At the DFT-HSE06 level, KMg$_2$Cd$_2$P$_3$ (space group R-3m) (lattice parameters set to KMg$_2$Cd$_2$As$_3$ values) shows a calculated band gap of 1.17 eV. According to DFT-HSE06, MoNi2Al (space group P4/mmm) has a calculated band gap of 0.00 eV. According to DFT-HSE06, Ti$_2$SeS (space group Imma) (lattice parameters set to Zr$_2$SeS values) has a calculated band gap of 0.00 eV. According to DFT-HSE06, Co$_2$PtNiAlSi (space group I2$_1$2$_1$2$_1$) has a calculated band gap of 0.00 eV.